Calculated properties

Crystal	Case	Method	Remark	Log10 of the uptake rate on Cu(111) over that on TiO2 (150 °C)
pair of bare Cu(111) and, as its reference, amorphous TiO2 with 4.1 OH/nm²	initial uptake of tetraisopropoxohafnium with no inhibitor, at 10 Pa precursor	transition-state theory on optB88-vdW//r2SCAN+rVV10 (no better than guessing on published processes)	r2SCAN+rVV10 missed its lab check on sticking probabilities; first steps on ideal surfaces, not a film's selectivity; one patch of a glass that a learned potential made; this approach missed its lab check on selectivity; uptake on Cu(111) may be too high; uptake on TiO2 may be too high	0.0